First-principles data

At the LDA level, NbWIrCu (Pmm2) shows a computed band gap of 0.00 eV.

At the HSE06 level, SiGe5N8 (Pm) (under +3.6% shear between [001] and [010]) shows a computed band gap of 4.22 eV.

At the LDA level, TiSn2TaSe3S5 (Pm) shows a computed band gap of 0.00 eV.

At the r2SCAN level, Mo4SiC2P (P-6m2) shows a computed band gap of 0.00 eV.

According to HSE06, alpha-cristobalite GeO2 has a computed band gap of 5.35 eV. In the lab, GeO2 (rutile, P42/mnm) shows a band gap of 4.68 eV.

At the r2SCANh level, LaIrH6 (R-3m) (on the lattice of LaCrH6) shows a computed band gap of 3.53 eV.

At the HSE06+D3 level, SiH4 (I-43m) (-2.4% (111) biaxial strain, out-of-plane dimension fixed) shows a computed band gap of 8.13 eV.

According to SCAN+rVV10, MoVTe4 (P-3m1) (under biaxial strain of +2% in the (0001) plane) has a computed band gap of 0.00 eV.

According to PBEsol, GaNbO4 (Pnc2) has a computed band gap of 3.12 eV.

According to HSE06, Cd2Hg2Zn4SeS7 (Pm) has a computed band gap of 1.73 eV.

At the PBEsol+DMFT level, TiWMoCo (Imm2) (uniaxial strain ∥ [010]: +1%) shows a computed band gap of 0.00 eV.

At the CAM-B3LYP level, CdHgZn2S4 (Pm) shows a computed band gap of 4.71 eV.